Be6CdHgS8 [F-43m, #216]
functional: PBEsol+D3(BJ)
hole conductivity effective mass (directional harmonic mean): 0.523 m_0

SrFe2P4 [I4/mmm, #139]
functional: HSE12s
N(E) within ~0.4 eV of E_F: 0.363 states/eV per atom

SrPt4Ga2 (0 0 1) [P42/mnm, #136], film 10.0 angstroms in thickness
functional: r2SCAN+SOC
remark: doubtful: it includes the strain energy of another functional's geometry
surface energy γ: 1.5 J/m2

BiSbSTe2 [Cm, #8]
functional: PET-OMAD-S+D3(BJ) (machine-learned potential)
atomic volume: 28 Å³ per atom

CaLaZnIn [F-43m]
functional: mTASK
N(E) within ~0.4 eV of E_F: 0.416 states/eV per atom

PdNiCu2 (10-10) [R-3m, #166], film 6.0 angstroms in thickness
functional: HSE06
remark: doubtful
WF: 4.6 eV

LiBiF4 [I41/a], (101) surface, 14.3 Å film
functional: HSE06
surface energy γ: 0.5 J/m2

MnP-type PdSi [Pnma], Ge substituting for Pd, 1 in 16
functional: HSE06
energy of substitution: 3.6 eV

monoclinic nickel tungsten oxide (0 1 0), film 16.9 angstroms in thickness
functional: r2SCAN
remark: not the ground state
E_vac − E_VBM: 7.9 eV

Ti7MoCN3 [Cm], neutral Ti vacancy (site 6 of 7), 36-atom cell
functional: r2SCAN+SOC
N(E) within ~0.4 eV of E_F: 0.547 states/eV per atom

rhombohedral diindium trioxide (11-20), film 11.0 angstroms in thickness
functional: HISS
computed min. direct gap: 2.865 eV
experiment: bulk In2O3 (bixbyite, Ia-3): band gap 2.93 eV

cadmium(II) selenide [Fm-3m, #225], Zn atom occupying a Cd lattice site, sublattice concentration 1/16
functional: PBEsol
lattice constant a: 5.625 Å
average distance from the impurity site to the 6 nearest atoms: 2.766 Å
change in cell volume per atom: -0.170 %

Y2Ir3Ga [P63/mmc, #194], neutral Y on the Ir site, 36-site supercell, all Δμ = 0 relative to the elemental phases
functional: PBEsol
ΔE_f: 2.2 eV

Rb2FeSe2O6 [R-3m], neutral O interstitial, 44-atom cell, from the pure elements
functional: r2SCAN
ΔE_f: -0.5 eV

Ta4Al3 [P6/mmm, #191], neutral Ta vacancy (15-fold site), 28-atom supercell
functional: HSE06
N(E) within ~0.4 eV of E_F: 0.533 states/eV per atom

ilmenite-type zinc metatitanate, Ir atom occupying a Ti lattice site, doped with 12.5% iridium
functional: mBJ
net μ_spin per cell: 1 Bohr magnetons
maximum local spin moment: 0.781 Bohr magnetons

orthorhombic PtSi [Pnma]
functional: MN12-L
N(E) within ~0.4 eV of E_F: 0.233 states/eV per atom

Ti2V4MoWSi4 [Cm, #8]
functional: r2SCAN
shear sound speed (polycrystalline): 2.738 km s⁻¹
Θ_D (elastic): 382.6 K

Hg2Zn2SeTe3 [P3m1, #156]
functional: PBEsol
lowest zone-centre optic mode frequency (negative when imaginary): 20.45 1/cm

Rb2ZnGeSe4 [I-42m, #121], P atom occupying a Se lattice site, sublattice concentration 1/16
functional: PBEsol
net μ_spin per cell: 1 Bohr magnetons
maximum local spin moment: 0.381 Bohr magnetons

double perovskite strontium aluminum niobate, Ir atom occupying a Nb lattice site, sublattice concentration 1/4
functional: r2SCAN
remark: doubtful: two programs disagree under PBEsol
maximum local spin moment: 1.094 Bohr magnetons

lithium magnesium nitride [F-43m, #216], Pb atom occupying a Li lattice site, sublattice concentration 1/16
functional: r2SCAN
remark: doubtful: the moment doesn't fit the electron count, so bands are partly filled on this k-mesh
net μ_spin per cell: 0.778 Bohr magnetons
maximum local spin moment: 0.049 Bohr magnetons

Cu2ZnI4 [I-42m, #121], Ca atom occupying a Cu lattice site, sublattice concentration 1/10
functional: r2SCAN
remark: doubtful
energy of substitution: -1.3 eV

radium oxide (11-20) [P63/mmc, #194], film 15.5 angstroms in thickness
functional: r2SCAN
electron affinity χ: 0.7 eV

WMoGe2Si2 [Amm2, #38]
functional: r2SCAN
formation energy per atom: -0.2 eV per atom

ordered Cs0.5Na2.5Bi (11-20) [P3m1, #156], film 8.2 angstroms in thickness
functional: LDA
remark: doubtful: it includes the strain energy of another functional's geometry
surface energy γ: 0.4 J/m2

clinopyroxene magnesium metagermanate [C2/c, #15], Mo atom occupying a Mg lattice site (site 2 of 2), doped with 8.33% molybdenum
functional: PBEsol+SOC
remark: doubtful: the moment doesn't fit the electron count, so bands are partly filled on this k-mesh
net μ_spin per cell: 2.995 Bohr magnetons
maximum local spin moment: 2.423 Bohr magnetons
maximum absolute site-resolved orbital moment m_orb: 0.072 Bohr magnetons

BaGa [I4/mmm, #139], neutral Ga vacancy, supercell of 64 atoms, under barium-rich conditions
functional: r2SCAN
remark: doubtful: the cells may differ in a second way, such as a distortion that only some of them made, so their differences needn't come from the stated change
ΔE_f: 0.2 eV

VMnAl2 [F-43m], (110) surface, 8.3 Å film
functional: HLE16
remark: doubtful
WF: 5.0 eV

Pb3S2Se [C2/c]
functional: PET-MAD-S 1.6 (machine-learned potential)
bulk modulus B_0: 53 GPa

Sc2CS (11-20) [P63/mmc, #194], film 6.8 angstroms in thickness
functional: r2SCAN
surface energy γ: 1.7 J/m2

RuRh4Al5 (1 1 0) [P4/mmm, #123], film 6.3 angstroms in thickness
functional: BEEF-vdW
WF: 4.9 eV